compound, symmetry, method, result
hexagonal CuUGe, #187, DFT-r2SCAN, Cu–Ge nearest-neighbor distance 2.41 Å; U–Ge nearest-neighbor distance 3.12 Å
tetragonal Al4Zn3Sr, #123, DFT-r2SCAN, Zn–Zn nearest-neighbor distance 2.50 Å; Zn–Al nearest-neighbor distance 2.59 Å; Sr–Zn nearest-neighbor distance 3.28 Å
Y5InTe4, I4/m, r2SCAN+rVV10, Y–In nearest-neighbor distance 2.99 Å; Y–Te nearest-neighbor distance 3.08 Å
ScSn3, Cmcm, DFT-r2SCAN, Sn–Sn nearest-neighbor distance 2.93 Å; Sc–Sn nearest-neighbor distance 3.10 Å